Formula & Case & Theory & Remark & Adsorption energy, negative when adsorption is favourable [eV] \\
\hline
PhSH adsorbed on amorphous SiO2 with 4.1 OH per nm² & molecular adsorption, coverage 0.69 nm⁻² & rev-vdW-DF2//r2SCAN+rVV10 & the same calculation in r2SCAN+rVV10 missed its lab check; one small patch, and a learned potential made the glass; the surface is metastable, as it has a lower form & -0.90 \\